Computed values

Compound  Case  Method  Remark  Binding energy E_b of the fluorine 1s level with respect to the vacuum level of the surface without adsorbates (calibrated to one measured line) [eV]
fluorinated (001) surface of monoclinic HfO2 with a bridging F coverage of 7.6 nm⁻²  surface F atom (bonded to 2 Hf, and to Hf of the adsorbate; 0.1 Å above the adsorbate-free surface's top heavy atom) beside intact adsorbed Hf(NMe2)4, 0.95 nm⁻² coverage  HSE06 ΔSCF on r2SCAN+rVV10 geometries  its lab check passed, but had no case like this; one of several forms of this termination; the surface is metastable, as it has a lower form  691.35